Computed values

HSE06 run on ordered AlP0.5As0.5 (C2) finished: calculated band gap = 2.12 eV